Within rVV10, Na2RuI6 (#148) is found to have a single-crystal elastic constant C44 of 9.51 GPa, a maximum atom-resolved spin moment of 1.264 μ_B and a Poisson's ratio (Voigt–Reuss–Hill average) of 0.322.
CsBe4As3 (#123) was studied in PET-OMAD-S (machine-learned potential), where its single-crystal elastic constant C44 equals 33.75 GPa, its Poisson's ratio (Voigt–Reuss–Hill average) equals 0.217, its polycrystalline P-wave velocity equals 4.606 km/s, its polycrystalline transverse sound velocity equals 2.770 km/s and its Debye temperature from elastic constants equals 347.2 K.